Computed values

dissociation of adsorbed CH₃CH₂I into adsorbed CH₃CHI and H on the Ir(111) surface precovered with 1.9 MeCp ligands per nm², slab area 1.61 × 10⁻¹⁴ cm² per cell
functional: harmonic transition-state theory on RPBE//rev-vdW-DF2
remark: the barrier may be too high, as the path starts above the reactants' lowest state
log10 of the backward rate constant in s⁻¹ (300 °C, per site at unit coverages): 3.7

reaction RuO(cymene)* → Ru(cymene)* + O* on Ru(10-11), cymene: p-cymene
functional: harmonic transition-state theory on rev-vdW-DF2
remark: this method missed its lab check on barriers
log10 of the backward rate constant in s⁻¹ (300 °C, per site at unit coverages): 6.8